We ran transition-state theory on rev-vdW-DF2//r2SCAN+rVV10 (no better than guessing on published processes) on the initial uptake of tetrakis(dimethylamido)hafnium after the inhibitor (dimethylamino)trimethylsilane (100 Pa; a full layer wherever it stays) on clean C54 TiSi₂(001) versus amorphous HfO₂ with 6.7 OH groups per nm² (precursor partial pressure 10 Pa) (remark: this method missed its lab check on sticking probabilities; first steps on ideal surfaces, not a film's selectivity; one patch of a glass that a learned potential made; the limits are for a further step that takes 1 s or no time; the slab has a lower form; this approach missed its lab check on selectivity; uptake on HfO2 is rough; uptake on TiSi2(001) is rough) and found that its lower limit of log10 of the uptake rate on TiSi₂(001) over that on HfO₂ at 150 °C is -9.0, its lower limit of log10 of the uptake rate on TiSi₂(001) over that on HfO₂ at 250 °C is 8.0, its upper-bound log10 uptake-rate ratio TiSi₂(001)/HfO₂ at 150 °C is 4.0 and its upper-bound log10 uptake-rate ratio TiSi₂(001)/HfO₂ at 250 °C is 18.4.